DFT results

crystal	space group	method	result
ordered Zr0.5Ti0.5Te2	P2/m, monoclinic	r2SCAN+rVV10	mean Bader basin volume (Zr) 14.8 Å³; mean Bader basin volume (Ti) 11.2 Å³; mean Bader basin volume (Te) 37.2 Å³
Mg2Pd3Ag	P-3m1, trigonal	r²SCAN	volume 15.7 Å³ per atom